Mo_3 on hydroxylated m-HfO2(-111) (2.3 terminal and 2.3 bridging OH groups per nm²), most favorable adsorption geometry found, cluster unreacted with the surface | rev-vdW-DF2 (remark: the same calculation in r2SCAN+rVV10 missed its lab check; the intact adatom is only metastable) | binding energy per atom against isolated adatoms (positive if bound) 1.91 eV | energy to detach one atom as an isolated adatom 2.60 eV